{"compound": "CaMgPtGa", "space_group": "No. 36", "method": "DFT (r2SCAN)", "states at Fermi level with spin-orbit coupling [per eV per atom]": 0.39}
{"compound": "Mg2Ga6Sn", "space_group": "Imm2", "method": "DFT (r2SCAN)", "states at Fermi level with spin-orbit coupling [per eV per atom]": 0.32}
{"compound": "Ca2LaBiN", "space_group": "No. 123", "method": "r2SCAN+rVV10", "states at Fermi level with spin-orbit coupling [per eV per atom]": 0.45}
{"compound": "Pt3Bi2S2", "space_group": "I213", "method": "DFT (r2SCAN)", "states at Fermi level with spin-orbit coupling [per eV per atom]": 0.25}